First-principles data

## SiF-covered Ir(100), surface cell area 1.19 nm²
rev-vdW-DF2 results
remark: a forced packing, past saturation
work function for an areal density of 13.4 adsorbates per nm²: 6.05 eV
layer-averaged Bader charge of the adsorbates at a surface density of 13.4 nm⁻²: 1.32 e

## ZrAl [Cmcm], disorder due to antisite defects, long-range order parameter S = 0.00, with 1 fully ordered and 0 fully disordered
r2SCAN on PBEsol geometries results
remark: the lattice partly rebuilt itself on relaxing; a cell changed shape, which a film might not allow
approximate relative contribution of zirconium to the PDOS at EF: 93 %
approximate relative contribution of aluminum to the PDOS at EF: 7 %

## B-Gd codoped zincblende AlN with 4.17% and 4.17% of the cations replaced, respectively, fully relaxed, single Al44B2Gd2N48 SQS
r²SCAN results
remark: not checked against measurements
relative energy with respect to the wurtzite phase: 54.1 meV per formula unit

## H_i near the SiO2/Si-strained Si0.5Ge0.5(001) interface, 1.1 Å into the amorphous SiO2 from interface 2, bonded to 1 O at charge +1, bonded to 1 Si at charge -1, Fermi level at the VBM of Si0.5Ge0.5, against H2 molecules
HISS results
remark: one site in one model; its rebonding leaves an atom further out short of a bond; not checked against measurements
formation energy of the 0 charge state: 1.20 eV